CrVO$_4$-III by DFT (r2SCAN) => modulus of elasticity in shear 64 GPa, Young modulus 160 GPa
MgBe$_7$Te$_8$ (space group Cmc2$_1$, orthorhombic) by r2SCAN+rVV10 => modulus of elasticity in shear 35 GPa, Young modulus 87 GPa
Cs6Cu2Si2Te7Se (space group Pm) by DFT (r2SCAN) => modulus of elasticity in shear 5 GPa, Young modulus 13 GPa
SmCuO3 (space group R-3c) by r2SCAN+U => modulus of elasticity in shear 88 GPa, Young modulus 228 GPa